crystal  space group  system  method  remark  result
an O vacancy with added 2 F near the interface of amorphous HfO2 on amorphous InGa3Zn2O8  -  0.1 Å into the amorphous HfO2 from interface 2  HSE  one site in one model; the defect moves or rebonds away from this site; a lower structure may be missing; includes a wider rearrangement of the stack; not checked against measurements  BE (positive if bound) vs. 2 separate interstitial F 4.0 Å into a-HfO2, EF set at the a-InGa3Zn2O8 VBM 2.63 eV
an O vacancy with added S near the interface of amorphous HfO2 on amorphous SiO2  -  1.2 Å into the amorphous HfO2 from interface 1  HISS  one site in one model; the passivant doesn't stay bonded at the defect; the defect moves or rebonds away from this site; includes a wider rearrangement of the stack; an unsure charge correction; the same calculation in HSE06 missed its lab check  defect level (+6/+4) above EV of a-HfO2 2.26 eV
amorphous Al2O3 film on amorphous SiO2  -  interstitial O (charge 0; 0.4 Å into the amorphous SiO2 from the interface; nearest its centre are O at 0.0 Å, Si at 1.6 Å and Al at 1.7 Å) in a stack  PBEsol on HSE06 geometries  atoms' shifts narrowly missed their lab check; one small model of the interface; includes a wider rearrangement of the stack; atoms move off their sites; a lower structure may be missing  initial-state Si 2p binding energy shift due to the defect, for a single atom 1.6 Å from the defect centre 0.32 eV; initial-state Al 2p binding energy shift due to the defect, for a single atom 1.7 Å from the defect centre 0.21 eV; initial-state O 1s binding energy shift due to the defect, for a single atom 2.4 Å from the defect centre -0.33 eV; initial-state Si 2p binding energy shift due to the defect, for a single atom 2.6 Å from the defect centre -0.09 eV; initial-state ΔBE(O 1s) due to the defect (single atom, lower ΔBE of 2 site types 2.6 Å from defect center) 0.41 eV; initial-state O 1s BE shift due to the defect for the atom with the higher of 2 distinct values 2.6 Å from its center 0.76 eV
amorphous In-Ga-O with In:Ga = 3:1  -  O atom (bonded to 2 In and 1 Ga; to 2 In and 2 Ga without the defect; 1.54 Å from the defect) at interstitial H (charge -1; as a hydroxyl; nearest metals Ga at 2.3 Å, In at 2.4 Å, Ga at 2.6 Å, In at 2.6 Å and In at 3.4 Å)  HSE06 on r2SCAN geometries  such values missed their lab check; a learned potential made the glass; it may ionize in a larger cell; metals trap two of the electrons, and in HSE06 such forms are almost never as stable as charge +1; the sign means little, as η is near 1  ¹⁷O QCC (C_Q) 2.90 MHz
polar orthorhombic (Pca21) HfO2 with uncompensated vacancies on 1.56% of the O sites  -  clamped to the polar phase's (001) plane at 0% biaxial strain, in its own lowest orientation, Hf32O63 cell  DFT-LDA  not checked against measurements  film energy relative to the polar orthorhombic phase (Pca2_1) film 0.0 meV per formula unit
single Mo_Ti substitutional defect in the first atomic layer of C54-TiSi2(131) with mixed Si/Ti termination  -  unit cell with a < b < c  rev-vdW-DF2  -  Δz of Mo from the topmost clean-surface atoms (positive outward) -0.29 Å; off-site displacement of Mo 0.25 Å; d_min(Mo–Si) 2.49 Å; d_min(Mo–Ti) 2.88 Å; Bader charge on Mo 0.09 e; largest shift in a host atom's position 0.15 Å
GaN  -  Cd–vacancy defect pair (Cd_Ga–Vac_N), charge +1, spin 1/2, about Cs symmetry, nucleus: Cd with 3 N at 2.17 to 2.18 Å, part of the defect and with the most spin  HSE  this charge is never the stable one; the isotropic part lacks core polarization  ¹¹¹Cd principal hyperfine coupling of smallest magnitude -344 MHz; principal component of the ¹¹¹Cd A tensor intermediate in absolute value -346 MHz; largest-magnitude principal value of the ¹¹¹Cd hyperfine tensor -512 MHz
InAs  -  Pb dopant on an In site, q = +1, n_def = 1 × 10²⁰ cm⁻³, no scattering by free carriers  r2SCAN + T-matrix and Boltzmann transport  this method missed its lab check on dopants that give free carriers; the host's gap nearly or wholly closes in this functional  κL (300 K, defect mass perturbation only) 16.8 W/m·K
zinc-blende SiGe  F-43m  vacancy–O defect pair (Vac_Si–O_i), alloy with ordered site occupancy, spin-only moment 1 μ_B at charge state -1, 0 μ_B at charge state -2  DD-r2SCAN  the same atoms are lower as another defect; such values missed their lab check  lattice relaxation energy in charge state -1, starting from the relaxed structure of charge state -2 0.14 eV; Huang-Rhys parameter for charge state -1, from the relaxed geometry of charge state -2 9.5; 1D effective phonon energy ħΩ, charge -1, -1/-2 CCD 15 meV; lattice relaxation energy in charge state -2, starting from the relaxed structure of charge state -1 0.14 eV; Huang-Rhys parameter for charge state -2, from the relaxed geometry of charge state -1 9.5; 1D effective phonon energy ħΩ, charge -2, -1/-2 CCD 15 meV
cubic ZnS  -  P dopant on a Zn site  HSE  a charge may not be stable  lowest stable net charge -2 e
interstitial-type O defect near the boundary of non-crystalline Al2O3 on non-crystalline In3GaZn2O8  -  2.3 Å into the amorphous Al2O3 from interface 1, bonded to 2 O at charge +2, bonded to 1 Al + 1 In + 1 Zn at charge -2, Fermi level at the VBM of amorphous In3GaZn2O8, against O2 molecules  r²SCAN  one site in one model; its depth differs with its charge; not checked against measurements  E_form(q = +1) 1.20 eV; E_form(q = -1) 2.15 eV; E_form(q = -2) 3.16 eV
W-site-doped 2H-WSe2 (P63/mmc) with an atomic ratio Re/(W + Re) of 2% (3.2×10²⁰ cm⁻³)  -  bulk layered, fixed cell of the undoped crystal (r2SCAN+rVV10), periodic neutral dopants, C2v site, SOC excluded  TASK on r2SCAN+rVV10 geometries  not checked against measurements; another form is close in energy, and other methods may prefer it  computed majority-spin in-gap impurity band centroid above the valence band edge 0.91 eV; computed in-gap impurity band minimum above the VBM (majority spin) 0.88 eV; computed upper limit of the majority-spin band of impurity gap states above the valence-band maximum (VBM) 0.93 eV; degree of filling of the spin-majority impurity band in the forbidden gap 100 %; Re contribution to the majority-spin impurity band in the band gap 33 %; fraction of the majority-spin in-gap impurity band localized on the nearest neighbors of Re 13 %
GaSb  -  Ta dopant on a Ga site, neutral charge state, spin moment 2 μB, defect density 1×10²⁰ cm⁻³  PBEsol (partly with r2SCAN force constants) + T-matrix and Boltzmann transport  the same calculation in r2SCAN missed its lab check; leaves out scattering by the defect's spin or reorientation; the host's gap nearly or wholly closes in this functional; sensitive to a small gap between the defect's levels  defect contribution to the mean phonon scattering rate at 0.5 THz 0.25 ns⁻¹; defect contribution to the mean phonon scattering rate at 1 THz 11 ns⁻¹; defect contribution to the mean phonon scattering rate at 1.5 THz 84 ns⁻¹; defect contribution to the mean phonon scattering rate at 2 THz 51 ns⁻¹; defect contribution to the mean phonon scattering rate at 3 THz 9.2 ns⁻¹
diamond-cubic Ge  Fd-3m  Al on Ge's site, at the measured lattice, charge -1, Td symmetry  r²SCAN  -  ⟨d(Al–Ge)⟩ (defect Al, 4 neighbors, 64-site cell, 1 k-point) 2.439 Å; net spin magnetic moment 0 μB
V_O with 2 added H near the a-SiO2/a-InGaZnO4 interface  -  2.2 Å into the a-InGaZnO4 from interface 2  HISS  one site in one model; the defect moves or rebonds away from this site; an unsure charge correction; a lower structure may be missing; the passivant doesn't stay bonded at the defect; a nearby site is lower; a lower state of another sort isn't counted; includes a wider rearrangement of the stack; not checked against measurements  total binding energy with respect to 2 isolated H atoms (positive = stable), Fermi level at the a-InGaZnO4 valence band edge 11.96 eV; energy required to remove 2 H as free atoms, with EF at the mid-gap of amorphous InGaZnO4 8.41 eV
amorphous In-Ga-O with In:Ga = 1:1  -  O atom (bonded to 1 In and 2 Ga; 3.16 Å from the defect) at an O vacancy holding one H (charge -1; as H on metal; the missing O was bonded to 3 In and 1 Ga; nearest metals In at 1.6 Å, Ga at 1.7 Å, In at 2.4 Å, In at 2.4 Å and Ga at 3.6 Å)  r²SCAN  not checked against measurements; a learned potential made the glass; metals trap two of the electrons, and in HSE06 such forms are almost never as stable as charge +1; without the cell's charged background, about 0.2 eV higher per unit of positive charge; with the core hole its sign may differ  O 1s binding energy shift without final-state effects, relative to the O average in the defect-free film 0.41 eV; initial-state ΔBE(O 1s) vs. the same atom without the defect -0.25 eV
a-In–Ga–Zn–O with cation ratio In:Ga:Zn = 1:2:1  -  O atom (bonded to 1 In and 2 Ga; 2.61 Å from the defect) at an O vacancy (charge +2; the missing O was bonded to 1 In, 1 Ga and 2 Zn; nearest metals Ga at 2.5 Å, In at 2.6 Å, Zn at 2.6 Å, Zn at 3.4 Å and Ga at 3.5 Å)  HSE06 on r2SCAN geometries  such values missed their lab check; a learned potential made the glass  ¹⁷O QCC (C_Q) 5.17 MHz
elementary step CH2CCHCC* → CH2CCH* + C2* over Al/Cu-terminated η2-CuAl(001) with lattice axes ordered b < c < a  -  -  optB88-vdW//rev-vdW-DF2  the same calculation in rev-vdW-DF2 missed its lab check; the surface itself rearranges  activation energy (Ea) relative to the adsorbed reactant state 1.78 eV
bare tetragonal SrTiO3(001), SrO-ended  -  ordered monolayer of the sulfonic acid C6H6O3S (R-SO3H → RSO3* + H*, R = phenyl, H* on a surface anion), surface density 2.2 molecules per nm², 2 in each cell  BEEF-vdW on rev-vdW-DF2 geometries  this kind of calculation missed its lab check; such changes were mostly too negative  Φ_coated − Φ_uncoated (step in E_vac at zero band bending) 1.59 eV
4H-SiC  -  Cl–F defect pair (Cl_C–F_i), 4H polytype, charge -1, spin 1/2, on the hexagonal site of C, about C1 symmetry, nucleus: Si with 3 C at 1.83 to 1.84 Å, 1 Cl at 2.53 Å and 2 Si at 2.64 Å, with the most spin  HSE  the isotropic part lacks core polarization  ²⁹Si Fermi contact term -90.5 MHz; ²⁹Si anisotropic hyperfine parameter b (with A∥ = a + 2b) -46.9 MHz
reaction [CH3][N]1[SiH]2[N]([CH3])[C]12[CH3]* → cyclo[C(CH3)N(CH3)SiHN(CH3)]* on Co(0001)  -  -  r2SCAN+rVV10//rev-vdW-DF2  not checked against measurements  reaction energy with each species adsorbed separately 0.47 eV
acid hydrolysis of the Si–N bond of Si(NH2)2-NH in the Si(NH2)2NH(SiH2NH)3 ring (silicon nitride cluster model) with H3O⁺ in aqueous solution  -  extra explicit H2O: 3, etchant: 1 M, path: second alternative to the lowest found, mechanism: associative  r2SCAN-D4/SMD//B3LYP-D4  this method missed its lab check; ωB97M-V's Si-N barriers are far below those from measured etch rates  Gibbs free energy barrier at 25 °C (largest rise from the reactants or any preceding minimum) 58.9 kJ/mol
orthorhombic HfO2  Pca2_1  N–Ta defect pair (N_O–Ta_Hf), ground-state structure at each charge state q  HSE  not checked against measurements  lowest eigenvalue of the elastic dipole tensor in charge state 0 (positive for lattice expansion) -4.1 eV; intermediate principal elastic dipole component, charge 0 (sign convention: positive = expansive) -2.1 eV; highest principal component of the elastic dipole tensor, P_max (charge state 0, positive for expansion of the host) -1.0 eV
amorphous ZnSnO3  -  one H2 molecule, at one cell's lowest site, centred 2.42 Å from the nearest atom of the undisturbed glass, closest contact H to O 2.18 Å  r2SCAN on r2SCAN+rVV10 geometries  not checked against measurements; a learned potential made the glass; for the intact gas, which may also react with the glass  energy of solution from the gas phase (negative if energetically favourable) 0.25 eV
Heusler Ni2HfAl  -  -  r2SCAN + Boltzmann transport  this method missed its lab check  intrinsic (phonon-limited) resistivity ρ at 295 K 38.5 micro-ohm cm; intrinsic (phonon-limited) resistivity ρ at 373 K 48.8 micro-ohm cm
MgO  -  Ti–vacancy defect pair (Ti_Mg–Vac_Mg), charge -2, spin 1, about C2v symmetry, nucleus: O with 5 Mg at 2.02 to 2.11 Å and 1 Ti at 2.20 Å, 2.2 Å from the atom with the most spin, mean of 2 alike  HSE  -  smallest-magnitude principal value of the ¹⁷O hyperfine tensor -0.37 MHz; oxygen-17 hyperfine interaction tensor eigenvalue with the middle absolute value -0.62 MHz; principal component of A(¹⁷O) with the largest absolute value 4.60 MHz; core-polarization contribution to the ¹⁷O isotropic hyperfine coupling constant 1.54 MHz
reaction (CH3)2NNH2* → N(CH3)2* + NH2* on Ru(0001) precovered with 1.9 (MeCp) per nm²  -  cell cross-section 1.59 nm^2  r2SCAN+rVV10//rev-vdW-DF2  the same calculation in rev-vdW-DF2 missed its lab check on clean surfaces' barriers  activation energy (Ea) relative to the adsorbed reactant state 0.40 eV
the reaction cyclo[CCCHCHCH]* → CCHCHCHC* on Pt(111)  -  -  harmonic transition-state theory on rev-vdW-DF2  this method missed its lab check on barriers  base-10 logarithm of the forward reaction rate constant in s⁻¹ at 200 °C 8.9; base-10 logarithm of the forward reaction rate constant in s⁻¹ at 300 °C 9.6; base-10 logarithm of the forward reaction rate constant in s⁻¹ at 400 °C 10.2; common logarithm of the rate constant of the back reaction in s⁻¹ at 300 °C -2.3
gas-phase oxidative addition RhCp + H2S → RhHCp(SH)  -  -  ωB97X-D3(BJ)  -  separation in the product of the sulfur and hydrogen atoms whose bond was cleaved 2.58 Å; MBO of the broken S–H bond in the product 0.06; product Rh-S bond length (bond formed by the reaction) 2.20 Å; product Mayer bond order for the newly created Rh–S bond 1.12; product Rh-H bond length (bond formed by the reaction) 1.56 Å; product Mayer bond order for the newly created Rh–H bond 0.89
bare β-Mo2N(001)  -  etch step *Mo + *NH2 + HF(g) → *Mo-F + NH3(g) (HF turning NH2 into NH3; once the site has reacted with 2 HF), 1.44 nm² cell  r2SCAN+rVV10  its electronic state is in doubt; r2SCAN+rVV10's magnetism here may be an artefact; the surface is metastable, as it has a lower form  zero-point contribution to the reaction energy with reactants and products both at infinite separation 0.00 eV
gaseous NiF(iPr-amd)  -  name: (N,N'-diisopropylacetamidinato)fluoronickel  r2SCAN-D4//ωB97X-D3(BJ)  the singlet is spin-contaminated, so the true gap may differ much  singlet–triplet electronic energy gap (ES − ET) 0.33 eV
diffusion of subsurface O toward the Al/Ru-terminated RuAl(110) surface  -  adsorbed oxygen at 5.3 atoms per nm² (4 per cell), only the most loosely bound atom below the surface, moving from its most favorable site between 2.15 and 4.3 Å deep to the most favorable one at most 2.15 Å deep  BEEF-vdW on rescaled rev-vdW-DF2 geometries  not checked against measurements  overall energy barrier without zero-point correction 1.09 eV